Simulation summary

Calculations on TaNb₅C₂N₄ (C2/m) with r2SCAN yield a shortest C–neighbor distance in the first coordination shell of 2.160 Å and a maximum distance from C to its first-shell neighbors of 2.186 Å.

Calculations on KLaC2O6 (Cm) with PBEsol yield a shortest C–neighbor distance in the first coordination shell of 1.250 Å and a maximum distance from C to its first-shell neighbors of 1.320 Å.